First-principles data

tetragonal Th2N2BrCl (P4mm, no. 99) by LAK (remark: doubtful: it includes the strain energy of another functional's geometry) => energy of mixing from ThNCl and ThNBr in the P4/nmm structure 8.040 meV/atom
tetragonal Th4N4Br3Cl (I4mm, no. 107) by LAK (remark: doubtful: it includes the strain energy of another functional's geometry) => energy of mixing from ThNCl and ThNBr in the P4/nmm structure 8.765 meV/atom